r2SCAN+rVV10 shifted to the HSE06 gap run on Cd2AsBr (I-42d) finished: index of refraction at 589 nm for light polarized perpendicular to the c-axis = 2.73, c-axis refractive index at 589 nm = 2.93
r²SCAN run on Na4In3GaS8 (R-3m) finished: average QTAIM charge of Na = 0.86 e, average QTAIM charge of In = 1.46 e, average QTAIM charge of Ga = 1.39 e, average QTAIM charge of S = -1.15 e
HSE06 run on NaBiWO4(SO4) (I-4) finished: calculated smallest direct band-gap energy Eg,dir = 5.23 eV, calculated fundamental gap including spin–orbit effects = 4.18 eV, calculated minimum vertical band gap in the presence of SOC = 4.29 eV
r2SCAN+rVV10 run on Cs2NaLuAs2 (Ibam) finished: zz component of the As electric-field-gradient tensor in its principal axis system = 6.99 ×10²¹ V/m², ηQ(As) = 0.26, absolute value of the nuclear quadrupole coupling constant of arsenic = 52.6 MHz, As NQR frequency ν_NQR (highest line) = 26.6 MHz